With r2SCAN meta-GGA, we obtain for Pr2Co14Al3 [#166] (remark: 4f moments left out) a magnetic moment of 1.14 Bohr magnetons per atom.
Calculations on the (100) surface of FeB2O4 [C2/c] with r2SCAN meta-GGA yield a γ_surf of 0.38 J/m^2.
With HSE06, as a correction to r²SCAN+rVV10, we obtain for the (010) surface of BaGe7N10 [Pc] (remark: a learned potential puts a cut that couldn't be used 0.27 J/m² lower) an IP (HSE06, most stable facet) of 6.52 eV and an EA (HSE06) of 2.65 eV.
With r²SCAN+rVV10, we obtain for Ta2NiS6 [#12] a formation energy per atom of -0.98 eV/atom.
With r2SCAN meta-GGA, we obtain for PdCu7 [#225] a ρ of 9.57 g cm⁻³, a decomposition energy (negative if stable) of 6 meV atom⁻¹, an E_coh of 3.97 eV/atom and a total density of states (TDOS) at EF of 0.26 per eV per atom.
With a fit to the RPA's screening (on r²SCAN's bands), we obtain for zinc-blende CdTe [F-43m] a range-separation parameter of 1.13 Å⁻¹.
Calculations on a Sc3MgAg4(111) slab [#123] with r2SCAN meta-GGA yield a vacuum work function of 3.61 eV.
Calculations on Ca3ZnV12O32 [#12] with HSE06 hybrid DFT (remark: the magnetic order is undecided) yield a max. atomic moment of 0.77 Bohr magnetons, a saturation magnetic polarisation Js of 0.07 T and a ferromagnetic stabilization energy relative to the lowest competing magnetic order of 0.0 meV per magnetic atom.
With r2SCAN meta-GGA, we obtain for Sc5ZrC4 [#12] a compression modulus of 118 GPa.
With the study of adsorption in HSE06+D4 (starting from r²SCAN's structures), we obtain for the (210) surface of pyrite-type ZnSe2 [Pa-3] an energy of adsorption of CO from the D4-corrected HSE06 hybrid functional of -0.48 eV.
With r²SCAN+rVV10, we obtain for ZnInGaSe4 [#82] an average volume per atom of 25.2 Å³ per atom.
With r²SCAN+rVV10, we obtain for ordered Mg0.8Cd0.2Te [#82] a formation energy per atom of -0.93 eV/atom.
Calculations on an ordered Hf0.5Ti2.5C2(101) slab [#12] with the study of a molecule's splitting in DFT (r²SCAN, on a path from the gas that only a learned potential relaxed) (remark: on (101)) yield a r²SCAN barrier height Eb for dissociative chemisorption of gaseous H2O of 0.00 eV.
With r2SCAN meta-GGA, we obtain for PrBi2O4Br [#123] a ρ of 7.94 g cm⁻³ and a decomposition energy (negative if stable) of -65 meV atom⁻¹.
Calculations on the (103) surface of BaAg6Sn2 [P4/mmm] with r²SCAN+rVV10 yield a γ_surf of 0.93 J/m^2.
With r2SCAN meta-GGA, we obtain for Ti10CoSnSb4 [#97] a formation energy per atom of -0.51 eV/atom.